According to hybrid DFT (HSE06), Cl on O's site in amorphous InGaZnO4 of low density (4.75 g/cm³) (at an O site originally bonded to Ga at 1.83 Å, Zn at 2.00 Å, In at 2.06 Å) (remark: a learned potential made the glass; not checked against measurements; one site in one model; the ion has left its site, so it's more like an interstitial near a neutral vacancy) has a transition level below conduction band (+1/-1) of -0.23 eV.
At the HSE06 (relaxed in HSE06) level, nitrogen substituting for oxygen in amorphous In2O3 (in place of an O atom that had three In nearest neighbors at 2.04, 2.05 and 2.10 Å) (remark: a learned potential made the glass; not checked against measurements, and a related check on crystals missed; the RPA puts such levels lower in energy; one site in one model; may include the glass's own relaxation) shows a transition level below conduction band (+1/-1) of 0.12 eV.
According to DFT (r2SCAN), fluorine substituting for oxygen in amorphous indium zinc oxide with In:Zn = 1:5 (averaged over sites) (remark: a learned potential made the glass; not checked against measurements; some of its traps are shallow in r2SCAN, and may ionise in a larger cell) has a transition level below conduction band (+1/-1) of -1.10 eV.
According to DD-PBE0, oxygen interstitial (O_i) in a-In-Ga-Zn-O with In:Ga:Zn = 1:4:1 (at a site where it rests at charge 0 as a peroxide ion, with O bonded to Ga at 1.91 Å, Zn at 1.94 Å, and O bonded to Ga at 1.86 Å, In at 2.26 Å) (remark: a learned potential made the glass; not checked against measurements, and a related check on crystals missed; a single hole may be bound too weakly; one site in one model; includes a lasting rearrangement of the glass) has a transition level below conduction band (0/-1) of 1.18 eV and a transition level above valence band (0/-1) of 2.95 eV.
At the hybrid DFT (HSE06) level, an O2_i molecule in a-In-Ga-Zn-O at an In:Ga:Zn atomic ratio of 3:2:1 (void-adjacent site whose q = 0 configuration is triplet O2 bound end-on to In, O–In = 2.39 Å, distal O not metal-bound) (remark: a learned potential made the glass; not checked against measurements, and a related check on crystals missed; one site in one model) shows a transition level below conduction band (0/-2) of 0.79 eV, a transition level below conduction band (0/-1) of 0.92 eV and a transition level below conduction band (-1/-2) of 0.66 eV.
According to DD-PBE0, oxygen interstitial (O_i) in a-In-Ga-Zn-O with In:Ga:Zn = 5:1:6 (at a site where it rests at charge 0 as a peroxide ion, with O bonded to Zn at 2.15 Å, In at 2.26 Å, Zn at 2.45 Å, and O bonded to Zn at 2.01 Å, In at 2.23 Å, Ga at 2.32 Å) (remark: a learned potential made the glass; not checked against measurements, and a related check on crystals missed; one site in one model) has a transition level below conduction band (0/-2) of 0.74 eV and a transition level above valence band (0/-2) of 2.11 eV.
According to hybrid DFT (HSE06), hydrogen interstitial (H_i) in a-In-Ga-Zn-O with In:Ga:Zn = 4:2:3 (simulation cell of 168 atoms, sample ID 1) (remark: a learned potential made the glass; not checked against measurements; the RPA puts such levels lower in energy) has a transition level below conduction band (+1/-1, between each charge's most stable site, counting only the hydride at -1) of -1.10 eV and a transition level below conduction band (+1/-1, between each charge's most stable site) of -1.04 eV.
According to HSE06 (relaxed in HSE06), an interstitial O2 molecule in amorphous In-Ga-Zn oxide (In:Ga:Zn = 1:3:6) (at a site beside a void where it rests at charge 0 as a triplet O2 molecule, with O bonded to no metal, and O bonded to no metal) (remark: a learned potential made the glass; not checked against measurements, and a related check on crystals missed; one site in one model) has a transition level below conduction band (0/-2) of 0.54 eV, a transition level below conduction band (0/-1) of 0.34 eV and a transition level below conduction band (-1/-2) of 0.73 eV.
At the DD-PBE0 level, interstitial O in amorphous In-Ga oxide (In:Ga = 1:1) (at a site where it rests at charge 0 as a peroxide ion, with O bonded to In at 2.24 Å, In at 2.39 Å, In at 2.63 Å, and O bonded to In at 2.13 Å, In at 2.17 Å, Ga at 2.34 Å) (remark: a learned potential made the glass; not checked against measurements, and a related check on crystals missed; one site in one model) shows a transition level below conduction band (0/-2) of 1.49 eV and a transition level above valence band (0/-2) of 2.01 eV.
According to HSE06 (relaxed in HSE06), N on O's site in amorphous In-Ga-Zn oxide (In:Ga:Zn = 10:1:1) (at an O site originally bonded to In at 2.08 Å, Zn at 2.09 Å, In at 2.11 Å, In at 2.52 Å) (remark: a learned potential made the glass; not checked against measurements, and a related check on crystals missed; the RPA puts such levels lower in energy; one site in one model; may include the glass's own relaxation) has a transition level below conduction band (+1/-1) of 0.44 eV.
At the HSE06 (relaxed in HSE06) level, F_O in amorphous In-Ga-Zn-O (In:Ga:Zn = 3:1:1) (threefold O site in the pristine host, with Zn at 1.91 Å and In at 2.02 and 2.03 Å) (remark: a learned potential made the glass; not checked against measurements; one site in one model; the ion has left its site, so it's more like an interstitial near a neutral vacancy; includes a lasting rearrangement of the glass) shows a transition level below conduction band (+1/-1) of -1.13 eV.
According to DD-PBE0, N_O in amorphous In-Ga-Zn-O (In:Ga:Zn = 2:1:2) (threefold O site in the pristine host, with Zn at 1.98 Å and In at 2.08 and 2.09 Å) (remark: a learned potential made the glass; not checked against measurements, and a related check on crystals missed; a single hole may be bound too weakly; one site in one model) has a transition level below conduction band (+1/0) of 1.28 eV, a transition level below conduction band (0/-1) of 0.87 eV, a transition level above valence band (+1/0) of 1.79 eV and a transition level above valence band (0/-1) of 2.20 eV.
According to HSE06 (relaxed in HSE06), the molecular O2 interstitial defect in amorphous InZnO (In/Zn = 1/2) (at a site beside a void where it rests at charge 0 as a triplet O2 molecule, with O bonded to In at 2.52 Å, In at 2.55 Å, and O bonded to Zn at 2.49 Å) (remark: a learned potential made the glass; not checked against measurements, and a related check on crystals missed; one site in one model) has a transition level below conduction band (0/-1) of 0.76 eV.
At the HISS level, the molecular O2 interstitial defect in amorphous GaZnO (Ga/Zn = 1/1) (void-adjacent site whose q = 0 configuration is triplet O2 bound end-on to Zn, O–Zn = 2.39 Å, distal O not metal-bound) (remark: a learned potential made the glass; not checked against measurements, and a related check on crystals missed; one site in one model) shows a transition level below conduction band (0/-2) of 1.48 eV, a transition level below conduction band (0/-1) of 1.36 eV and a transition level below conduction band (-1/-2) of 1.61 eV.
At the DFT (r2SCAN) level, chlorine substituting for oxygen in amorphous indium gallium oxide with In:Ga = 1:5 (at an O site with original Ga–O bond lengths of 1.89, 1.93, 2.06 and 2.28 Å) (remark: a learned potential made the glass; not checked against measurements; one site in one model; in a larger cell the conduction band may take its electrons; includes a lasting rearrangement of the glass; a lower form of another sort isn't counted) shows a transition level below conduction band (+1/-1) of -0.82 eV.
At the DD-PBE0 level, nitrogen substituting for oxygen in amorphous indium gallium oxide with In:Ga = 3:1 (O site with Ga–O = 1.95 Å and In–O = 2.14, 2.26, 2.45 Å before defect formation) (remark: a learned potential made the glass; not checked against measurements, and a related check on crystals missed; a single hole may be bound too weakly; one site in one model) shows a transition level below conduction band (+1/0) of 0.85 eV, a transition level below conduction band (0/-1) of 1.09 eV, a transition level above valence band (+1/0) of 2.17 eV and a transition level above valence band (0/-1) of 1.92 eV.
According to HISS, H interstitial in amorphous In-Zn-O (In:Zn = 5:1) (simulation cell of 174 atoms, sample ID 1) (remark: a learned potential made the glass; not checked against measurements) has a transition level below conduction band (+1/-1, between each charge's most stable site, counting only the hydride at -1) of -0.89 eV and a transition level below conduction band (+1/-1, between each charge's most stable site) of -0.62 eV.
At the DFT (r2SCAN) level, nitrogen substituting for oxygen in amorphous gallium zinc oxide with Ga:Zn = 1:2 (at an O site with original Zn–O bond lengths of 1.96, 1.97, 1.99 and 2.00 Å) (remark: a learned potential made the glass; not checked against measurements, and a related check on crystals missed; a single hole may be bound too weakly; one site in one model) shows a transition level below conduction band (0/-1) of 0.58 eV and a transition level above valence band (0/-1) of 1.11 eV.
According to DFT (r2SCAN), N_O in amorphous In-Ga-Zn-O (In:Ga:Zn = 3:1:2) (threefold O site in the pristine host, with Ga at 1.80 Å and In at 2.07 and 2.24 Å) (remark: a learned potential made the glass; not checked against measurements, and a related check on crystals missed; the RPA puts such levels lower in energy; one site in one model) has a transition level below conduction band (+1/-1) of 0.14 eV.
At the HSE06 (relaxed in HSE06) level, F on O's site in amorphous In-Ga-Zn oxide (In:Ga:Zn = 2:1:3) (at an O site originally bonded to Zn at 1.94 Å, Zn at 1.97 Å, In at 2.12 Å, In at 2.27 Å) (remark: a learned potential made the glass; not checked against measurements; one site in one model; the ion has left its site, so it's more like an interstitial near a neutral vacancy) shows a transition level below conduction band (+1/-1) of -0.47 eV.
According to HSE06 (relaxed in HSE06), hydrogen interstitial (H_i) in a-In-Ga-Zn-O with In:Ga:Zn = 2:1:1 (averaged over sites) (remark: a learned potential made the glass; not checked against measurements; the RPA puts such levels lower in energy; some of its traps are shallow in r2SCAN, and may ionise in a larger cell) has a transition level below conduction band (+1/-1) of -0.73 eV and a transition level below conduction band (+1/-1, after any downhill hop at each charge) of -0.75 eV.
According to DD-PBE0, N_O in amorphous In-Ga-Zn-O (In:Ga:Zn = 4:1:1) (site: O, original bonds: O–Ga 1.85 Å, O–Ga 1.87 Å, O–In 2.13 Å) (remark: a learned potential made the glass; not checked against measurements, and a related check on crystals missed; one site in one model) has a transition level below conduction band (+1/-1) of 0.99 eV and a transition level above valence band (+1/-1) of 1.87 eV.
At the HISS level, N_O in amorphous In-Ga-Zn-O (In:Ga:Zn = 1:3:2) (original local environment of the O site: 1 Ga at 1.85 Å, 2 In at 2.06 and 2.12 Å, 1 Zn at 2.47 Å) (remark: a learned potential made the glass; not checked against measurements, and a related check on crystals missed; one site in one model) shows a transition level below conduction band (+1/-1) of 1.89 eV and a transition level above valence band (+1/-1) of 1.98 eV.
According to DFT (r2SCAN), interstitial O in amorphous In-Zn oxide (In:Zn = 1:1) (at a site where it rests at charge 0 as a peroxide ion, with O bonded to Zn at 2.08 Å, In at 2.18 Å, and O bonded to Zn at 1.96 Å, In at 2.19 Å, Zn at 2.36 Å) (remark: a learned potential made the glass; not checked against measurements, and a related check on crystals missed; the RPA puts such levels lower in energy; one site in one model) has a transition level below conduction band (0/-2) of 0.57 eV.
At the HISS level, oxygen interstitial (O_i) in a-In-Ga-Zn-O with In:Ga:Zn = 5:1:3 (at a site where it rests at charge 0 as a peroxide ion, with O bonded to Ga at 1.92 Å, In at 2.46 Å, In at 2.61 Å, and O bonded to Zn at 2.11 Å, In at 2.15 Å) (remark: a learned potential made the glass; not checked against measurements, and a related check on crystals missed; a single hole may be bound too weakly; one site in one model) shows a transition level below conduction band (0/-1) of 1.08 eV, a transition level below conduction band (-1/-2) of 1.24 eV, a transition level above valence band (0/-1) of 1.88 eV and a transition level above valence band (-1/-2) of 1.72 eV.
According to DD-PBE0, nitrogen substituting for oxygen in amorphous gallium zinc oxide with Ga:Zn = 1:5 (at an O site with original Zn–O bond lengths of 1.93, 1.95, 1.95 and 2.02 Å) (remark: a learned potential made the glass; not checked against measurements, and a related check on crystals missed; one site in one model) has a transition level below conduction band (+1/-1) of 1.79 eV and a transition level above valence band (+1/-1) of 1.77 eV.
At the HSE06 (relaxed in HSE06) level, N_O in amorphous In-Ga-Zn-O (In:Ga:Zn = 2:3:1) (threefold O site in the pristine host, with Ga at 1.87 Å and In at 2.12 and 2.14 Å) (remark: a learned potential made the glass; not checked against measurements, and a related check on crystals missed; one site in one model) shows a transition level below conduction band (+1/0) of 0.63 eV, a transition level below conduction band (0/-1) of 0.84 eV, a transition level above valence band (+1/-1) of 1.95 eV, a transition level above valence band (+1/0) of 2.06 eV and a transition level above valence band (0/-1) of 1.84 eV.
According to hybrid DFT (HSE06), interstitial O in amorphous In-Ga oxide (In:Ga = 2:1) (at a site where it rests at charge 0 as a peroxide ion, with O bonded to Ga at 2.14 Å, In at 2.24 Å, In at 2.44 Å, and O bonded to Ga at 2.05 Å, In at 2.23 Å, In at 2.40 Å, In at 2.63 Å) (remark: a learned potential made the glass; not checked against measurements, and a related check on crystals missed; a single hole may be bound too weakly; one site in one model) has a transition level below conduction band (0/-1) of 0.92 eV, a transition level below conduction band (-1/-2) of 1.49 eV, a transition level above valence band (0/-1) of 1.59 eV and a transition level above valence band (-1/-2) of 1.03 eV.
At the DD-PBE0 level, O interstitial in amorphous In-Zn-O (In:Zn = 1:3) (at a site where it rests at charge 0 as a peroxide ion, with O bonded to Zn at 1.98 Å, In at 2.18 Å, and O bonded to Zn at 1.94 Å, Zn at 2.08 Å, In at 2.27 Å) (remark: a learned potential made the glass; not checked against measurements, and a related check on crystals missed; one site in one model; includes a lasting rearrangement of the glass) shows a transition level below conduction band (0/-2) of 0.99 eV and a transition level above valence band (0/-2) of 1.79 eV.